Simulation summary

monoclinic CdAg₂SiTeSe₃ (space group No. 8), Cu_Cd; r2SCAN+rVV10, against HSE06's band edges; acceptor ionisation energy (EA − EV) 0.06 eV; depth ΔE of the deepest defect level from the closer of Ec and Ev 0.06 eV
cubic AlIn₃P₄ (space group No. 215), Si_P; r2SCAN, against HSE06's band edges; acceptor ionisation energy (EA − EV) 0.44 eV; depth ΔE of the deepest defect level from the closer of Ec and Ev 0.44 eV
monoclinic In₂Ag₂Se₃S (space group No. 5), Mg_In; a hydrogen-like model (on r2SCAN+rVV10's band mass) (remark: a hydrogen-like estimate); acceptor ionisation energy (EA − EV) 0.04 eV; depth ΔE of the deepest defect level from the closer of Ec and Ev 0.04 eV
cubic Al₃GaP₄ (space group No. 215), Fe_Al; r2SCAN, against HSE06's band edges; acceptor ionisation energy (EA − EV) 1.36 eV; depth ΔE of the deepest defect level from the closer of Ec and Ev 0.95 eV; defect luminescence band maximum 1.26 eV; classical capture barrier 3.99 eV
scheelite-type VYO₄ (space group No. 88), Cu_Y; r2SCAN, against HSE06's band edges; acceptor ionisation energy (EA − EV) 1.16 eV; depth ΔE of the deepest defect level from the closer of Ec and Ev 1.49 eV
Zn2Ti3O8 (space group P4332), Al on Ti's site; r2SCAN, against HSE06's band edges; acceptor ionisation energy (EA − EV) 1.10 eV; classical capture barrier 0.93 eV; peak position of the acceptor luminescence band 2.12 eV
trigonal Zn₅Te₄Se (space group No. 156), Li_Zn; a hydrogen-like model (on r2SCAN+rVV10's band mass) (remark: a hydrogen-like estimate); acceptor ionisation energy (EA − EV) 0.10 eV; depth ΔE of the deepest defect level from the closer of Ec and Ev 0.10 eV
MgCdSn2As4 (space group I-4), Si on As's site; r2SCAN+rVV10, against HSE06's band edges; acceptor ionisation energy (EA − EV) 0.22 eV; depth ΔE of the deepest defect level from the closer of Ec and Ev 0.22 eV